[TASK] Pb3SSe2 (P21/m) (remark: doubtful): me* = 0.19 m₀
[DFT (PBEsol)] Sr2Sc2O5 (C2/m): me* = 0.89 m₀
[DFT (PBEsol)] Sr2MgS2I2 (I4/mmm): me* = 0.41 m₀
[HSE06+D3] Y₂CBr₂ (R-3m), nanosheet, 3-layer: me* = 0.37 m₀
[DFT (PBEsol)] Cs₆AgAu₃I₂ (C2) (remark: doubtful): me* = 0.82 m₀
[HISS] BaOsF₆ (R-3) (remark: doubtful): me* = 8.51 m₀
[WC] HgZn₂S₃ (R3m): me* = 0.11 m₀
[HSE06 hybrid DFT] InAlGaAs₂Sb (P1): me* = 0.07 m₀
[DFT-LDA] Y₂Sc₄Al₃InN₁₀ (C2/m) (remark: doubtful): me* = 0.45 m₀
[r2SCAN meta-GGA] Rb2PbSn2Se4 (C2/m) (remark: doubtful): me* = 0.31 m₀
[rMS-RPBEl] BaSrBiCl (Cm) (remark: doubtful): me* = 0.44 m₀
[r2SCAN meta-GGA] Pb₄SnSe₂Te₃ (Imm2): me* = 0.15 m₀
[HSE06+D3(BJ)] In₃Ga₅Se₄S₄ (Pm), nanosheet, 1 ML: me* = 0.25 m₀
[mBEEF] BeAg₂SnS₄ (I-42m): me* = 0.22 m₀
[r²SCAN+rVV10] nickel(IV) oxide (P6₃mc), nanosheet, 3-layer: me* = 0.82 m₀
[DFT-LDA] Ca₂MgMoO₆ (Fm-3m) (remark: doubtful): me* = 0.95 m₀
[r2SCAN meta-GGA] Ba₄AuPSeS (Pm): me* = 1.10 m₀
[DFT (PBEsol)] Ca₄AlGa₃As₄O₄ (Cm): me* = 0.30 m₀
[HISS] Sb2S2Te (R3m), sheet, 2 layers: me* = 0.20 m₀
[LMBJ] Al₄Se₃S₃ (Cm): me* = 0.64 m₀
[rev-vdW-DF2] Pb₂ZnO₂Cl₂ (C2/m): me* = 0.47 m₀
[HSE06 hybrid DFT] B₃AlNAsP₂ (Pm): me* = 0.33 m₀
[HSE06 hybrid DFT] Fr2NaAlCl6 (Fm-3m): me* = 0.41 m₀
[HSE06 hybrid DFT] Hf₂SnGeO₈ (I-4m2): me* = 0.45 m₀